DFT-PBEsol predicts that Ti3IrRh2 (P4/mmm) has a calculated band-gap energy of 0.00 eV.
r2SCAN+SOC predicts that the (110) surface of Sr2OsH6 (Fm-3m) (8.0 Å film) has a calculated band-gap energy of 1.71 eV.
DFT-HSE06 gives the (110) surface of Ba2LaRhO6 (Fm-3m) (6.0 Å film) a calculated band-gap energy of 1.68 eV.
DFT-r2SCAN predicts that TaNb3Ni16Al4 (P-43m) has a calculated band-gap energy of 0.00 eV.
HSE06+D3 gives an ultrathin sheet of CuC$_{4}$N$_{2}$H$_{4}$Cl$_{2}$ (C2/m) (1L) a calculated band-gap energy of 3.02 eV.
HSE06+D3 predicts that an ultrathin sheet of ordered Hf$_{0.5}$Ti$_{0.5}$SSe (C2/m) (4 ML) has a calculated band-gap energy of 0.70 eV.
HISS predicts that the (110) surface of BaZn2 (Imma) (10.5 Å film) has a calculated band-gap energy of 0.00 eV.
vdW-DF2 predicts that BePbSb$_{2}$ (I$\bar{4}$2d) has a calculated band-gap energy of 0.00 eV.
HSEsol predicts that Pt$_{5}$CdSi (P4/mmm) has a calculated band-gap energy of 0.00 eV.
HISS gives the (100) surface of RbCuO2 (Cmcm) (7.3 Å film) a calculated band-gap energy of 3.11 eV.
WC gives a (110)-oriented slab of BaPdGa (thickness ≈ 10 Å, indices referred to the ordered cell, Sr substituted for the outermost Ba) a calculated band-gap energy of 0.00 eV.
DFT (LDA) gives the (100) surface of BaMgPt2Al (I-4m2) (8.6 Å film) a calculated band-gap energy of 0.00 eV.
HSEsol gives ordered Hg$_{0.4}$Zn$_{0.6}$Te (Cm) a calculated band-gap energy of 1.00 eV.
As measured, ZnTa2O6 (Pbcn) has a band gap of 4.36 eV. DFT-HSE06 predicts that ZnTa2O6 (C2/m) has a calculated band-gap energy of 5.53 eV.
DFT-r2SCAN gives the HfTa$_{3}$Si$_{2}$ (110) surface (Fmm2) (slab thickness = 8.8 Å) a calculated band-gap energy of 0.00 eV.
DFT-HSE06 gives the (110) surface of Pt3Cu (P4/mmm) (7.7 Å film) a calculated band-gap energy of 0.00 eV.
vdW-DF-cx predicts that Sc6Ru5Co (Immm) has a calculated band-gap energy of 0.00 eV.
DFT-r2SCAN predicts that Hf2InB2 (Cmmm) has a calculated band-gap energy of 0.00 eV.
r2SCAN+rVV10 gives the (110) surface of MoMnAs (F-43m) (5.9 Å film) (remark: doubtful) a calculated band-gap energy of 0.00 eV.
GFN1-xTB (tight binding) gives B8As3P5 (Cm) a calculated band-gap energy of 2.31 eV.
DFT-HSE06 gives the ordered LiBa$_{0.5}$Ca$_{0.5}$P (11$\bar{2}$0) surface (P$\bar{3}$m1) (slab thickness = 6.6 Å) a calculated band-gap energy of 1.46 eV.
DFT-r2SCAN predicts that CrPd$_{5}$Au$_{6}$ (Immm) (remark: not the ground state) has a calculated band-gap energy of 0.00 eV.
DFT-HSE06 gives InSb2O4Br (P4/mmm) a calculated band-gap energy of 1.76 eV.
DFT-HSE06 gives TaAu$_{5}$ (C2/m) a calculated band-gap energy of 0.00 eV.